First-principles data

crystal & symmetry & theory & result \\
\hline
ZnIn3Sn & P21/c & r²SCAN & average QTAIM atomic volume of Zn 18.3 Å3; average QTAIM atomic volume of In 25.6 Å3; average QTAIM atomic volume of Sn 29.2 Å3 \\
monoclinic Er₃Ni₁₉B₁₀ & C2/m & r²SCAN & average QTAIM atomic volume of Er 13.5 Å3; average QTAIM atomic volume of Ni 10.7 Å3; average QTAIM atomic volume of B 7.7 Å3 \\
orthorhombic TlVO₂(TeO₃) & Pna2₁ & r²SCAN & average QTAIM atomic volume of Tl 29.9 Å3; average QTAIM atomic volume of V 6.6 Å3; average QTAIM atomic volume of Te 18.3 Å3; average QTAIM atomic volume of O 14.0 Å3 \\
Mn4Fe8GeSi3 & R-3m & r²SCAN & average QTAIM atomic volume of Mn 9.6 Å3; average QTAIM atomic volume of Fe 11.1 Å3; average QTAIM atomic volume of Ge 13.1 Å3; average QTAIM atomic volume of Si 11.8 Å3 \\
Ag2AuSiS4 & I-42m & r²SCAN & average QTAIM atomic volume of Ag 21.2 Å3; average QTAIM atomic volume of Au 24.5 Å3; average QTAIM atomic volume of Si 5.9 Å3; average QTAIM atomic volume of S 24.9 Å3 \\
triclinic NiPd₂Zn₉ & P-1 & r²SCAN & average QTAIM atomic volume of Ni 13.1 Å3; average QTAIM atomic volume of Pd 16.7 Å3; average QTAIM atomic volume of Zn 13.1 Å3 \\
hexagonal Sc₃Pt₂AuIn₃ & P-62m & r²SCAN & average QTAIM atomic volume of Sc 11.4 Å3; average QTAIM atomic volume of Pt 27.7 Å3; average QTAIM atomic volume of Au 24.7 Å3; average QTAIM atomic volume of In 20.7 Å3 \\
LaRh5 & Imma & r²SCAN & average QTAIM atomic volume of La 19.8 Å3; average QTAIM atomic volume of Rh 16.8 Å3 \\
tetragonal ZrTi₂AgC & P4/mmm & r²SCAN & average QTAIM atomic volume of Zr 14.3 Å3; average QTAIM atomic volume of Ti 11.5 Å3; average QTAIM atomic volume of Ag 28.3 Å3; average QTAIM atomic volume of C 14.4 Å3 \\
triclinic FrBrCl₃ & P1 & r²SCAN+rVV10 & average QTAIM atomic volume of Fr 42.4 Å3; average QTAIM atomic volume of Br 32.6 Å3; average QTAIM atomic volume of Cl 31.6 Å3 \\
SrPd4Ge & C2/m & r²SCAN & average QTAIM atomic volume of Sr 18.3 Å3; average QTAIM atomic volume of Pd 20.0 Å3; average QTAIM atomic volume of Ge 15.9 Å3 \\
tetragonal Co₄RuGa₅ & P4/mmm & r²SCAN & average QTAIM atomic volume of Co 12.1 Å3; average QTAIM atomic volume of Ru 15.7 Å3; average QTAIM atomic volume of Ga 11.4 Å3 \\